compound & system & functional & remark & result \\
\hline
otherwise clean silicon (001) surface with (2×1) terraces separated by rebonded SB steps & reaction CH3* + H* → CH4(g) (recombinative desorption) at two neighbouring rebonded atoms at a step's foot (Si-CH3 and Ge-H), cell cross-section 4.73 nm² parallel to the surface & RPBE//r2SCAN+rVV10 & r2SCAN+rVV10 missed its lab check on barriers; its electronic state is in doubt; the steps were kept buckled, though a level form with spins is lower in some methods & activation energy 2.53 eV \\
non-crystalline SiO2 with 4.1 surface OH per nm² & reaction O-SiHMe2* + H2O → O-SiMe2(OH)* + H2 (co-reactant's ligand exchange; following O-H* + SiH2Me2 → O-SiHMe2* + H2; the grafted Si is bonded to one O of the surface), cell cross-section 1.45 nm² parallel to the surface & ωB97M-V//r2SCAN+rVV10 with a CCSD(T) cluster correction & r2SCAN+rVV10 missed its lab check on barriers; one patch of a glass that a learned potential made & energy barrier measured from the adsorbed state 1.54 eV; ETS relative to separated reactants 1.06 eV; reverse barrier height with respect to the products in their adsorbed state 2.37 eV \\
H-terminated Ge(111) (one H per surface Ge atom) & etch step (*Ge)3GeH + CF2(g) → (*Ge)2GeH-CF2-*Ge (CF2 inserting into the Ge-Ge back bond), computational cell spanning 1.25 nm² in the surface plane & HSE06-D3(BJ)//r2SCAN+rVV10 with a ωB97M-V cluster correction & r2SCAN+rVV10 missed its lab check on barriers & activation energy Ea with respect to the adsorbed reactant state 1.25 eV; TS energy relative to isolated reactants 1.14 eV; activation energy of the reverse reaction 1.91 eV; overall Ea (max. rise from any state to a later state) 1.25 eV \\
NiSi(010) without adsorbates, in the Pnma convention that takes b as the shortest axis & reaction MoOCl4 → MoOCl3* + Cl*, cell footprint 1.13 nm² & r2SCAN+rVV10 & this method missed its lab check on barriers; a structure isn't fully relaxed; the path was followed in a higher electronic state; the slab has a lower form & reaction barrier from the adsorbed state 0.36 eV; ETS relative to the separated reactants -4.28 eV \\